Compound, Symmetry, Functional, ε′(633 nm), Imaginary permittivity ε″ at 633 nm
Sc3Ag4Al4, Immm, r2SCAN, -4.3, 13
La₃Pt₄As₂, C2/m, r2SCAN, 2.2, 17
Mg₄NiRh, I422, r2SCAN, -4.0, 12
La₁₂MgNi₆, Im3̄, r2SCAN, -6.6, 17
Cu₂AgAu₂Ga₂, C2/m, r2SCAN, -18, 15
CaCu₃Al₂, P6/mmm, r2SCAN, -5.5, 9.8
Sc4IrAl12, Im-3m, r2SCAN, 1.8, 27
La₃Hg₂, I4/mmm, r2SCAN, -9.3, 24
Mn₃AuN, Pm3̄m, r2SCAN, 9.1, 20
IrIn₆Bi₂, Amm2, r²SCAN+rVV10, -13, 33
LaPd₃Zn₉, C2/m, r2SCAN, -9.9, 13
Ti₂WCo, P4/mmm, r2SCAN, 2.3, 23
Ba₂GaSbN, P2₁/m, r²SCAN+rVV10, 8.2, 6.5
La₄SiPSe₂, P2/m, r²SCAN+rVV10, 5.0, 5.5
V₄Mo₃Ru, Pmmm, r2SCAN, -4.3, 34
Ta₄RhIr₃, Pmmm, r2SCAN, 12, 15